Calculated properties

- bare bixbyite In2O3(111), surface In atom (bonded to 5 O, and to Cl of the adsorbate; 1.1 Å below the adsorbate-free surface's top heavy atom; one of 3 alike) beside reacted ZrCl4 (split into Cl3Zr (on In and O) and Cl (on In)), coverage 0.56 per nm²: r2SCAN+rVV10 (remark: other products may be lower) distance from In to its nearest bonded O neighbour 2.09 Å, longest In-O bond distance 2.27 Å, In–Cl(ads) bond length 2.60 Å